According to MACE-MPA-0 (machine-learned potential), monoclinic RuCu3Al8 (space group C2) has a lowest optical phonon frequency at Γ (imaginary shown as negative) of 90.99 1/cm.
According to rigid-ion Morse (force field), trigonal MgCoO2 (space group P3m1) (remark: not the ground state) has a lowest optical phonon frequency at Γ (imaginary shown as negative) of 88.95 1/cm.
According to DFT-LDA, trigonal InAlSb2 (space group P3m1) has a lowest optical phonon frequency at Γ (imaginary shown as negative) of 37.23 1/cm.
At the PBE+D3(BJ) level, monoclinic InS (space group C2/m) (+1% isotropic strain within the (010) plane) shows a lowest optical phonon frequency at Γ (imaginary shown as negative) of 54.86 1/cm.